DFT results

* antifluorite dilithium selenide (111), 10.3 Å slab: DFT (LDA) surface formation energy 0.40 J m-2
* iron monosulfide (FeS) (#129), 2D sheet, 1 layer thick: r²SCAN+rVV10 cleavage energy Ecl 0.40 J m-2
* SnGeSe2 (Pmc21): PET-OMat-S (machine-learned potential) (remark: doubtful: it includes the strain energy of another functional's geometry) E_f -0.33 eV/atom
* GeSi5C5Sn (P3m1): DFT (r2SCAN) DOS near EF (about ±0.4 eV) 0.128 states/eV per atom
* CuPt-ordered InGaSb2 (11-20) (#160), 4.5 Å slab: PBE+D3(BJ) VBM depth below vacuum 4.88 eV
* Ga2SeS (#156), 2D sheet, 3-layer slab: PBE+D3(BJ) cleavage energy Ecl 0.31 J m-2
* TaSn3Se8, tin-site indium (site 1 of 2) in a sheet, 1 of 6 replaced: DFT (r2SCAN) substitutional energy -0.51 eV
* NaIn2 (10-11) (#191), 11.1 Å slab: DFT (r2SCAN) calculated bandgap 0.00 eV
* PbGeSSe (Pmn21), (110) surface, 7.6 Å film: MS2 VBM depth below vacuum 4.31 eV
* WMo3N4 (P-6m2), (11-20) surface, 7.1 Å film: DFT-PBE work function 4.31 eV
* Mg3Cd3Te5Se (#8): PBE0@PBE calculated bandgap 2.77 eV
* nadorite (PbSbO2Cl), lead-site copper, 1 of 6 replaced: hybrid DFT (HSE06) (remark: doubtful) calculated largest energy gap near the Fermi level 2.824 eV
* SnSTe (P3m1), Cl substituting for S (site 1 of 2), 1 in 8: MACE-MPA-0 (machine-learned potential) (remark: doubtful: it includes the strain energy of another functional's geometry) substitutional energy -0.68 eV
* ScHf5 (P-62m), Ta substituting for Sc, 1 in 6: PET-MAD-S 1.6 (machine-learned potential) substitutional energy 0.61 eV
* zinc-blende gallium monoarsenide (110) (#216), 4.0 Å slab: HSEsol calculated bandgap 2.22 eV [experimental value: bulk GaAs (F-43m): band gap = 1.43 eV (bulk)]
* MgCdZn6O8 (#8): DFT-PBEsol E_f -1.55 eV/atom